Calculated properties

| Compound | System | Method | Remark | Reaction energy from the separated reactants to the adsorbed products [eV] | ΔE, separated reactants → separated products [eV] | ΔE_rxn (separated reactants → separated products, surface annealed) [eV] | Byproduct desorption energy, E_des [eV] |
|---|---|---|---|---|---|---|---|
| clean Cu(111) surface | reaction C5H7N2* + H2 → IMe + H* at a full inhibitor layer of 1,3-dimethylimidazol-2-ylidene (bound by IMe → C5H7N2* + ½ H2; 3.4 per nm²), 1.48 nm² cell | rev-vdW-DF2//r2SCAN+rVV10 | r2SCAN+rVV10 missed its lab check on layers' densities and losses | -0.75 | 0.37 | 0.25 | 1.12 |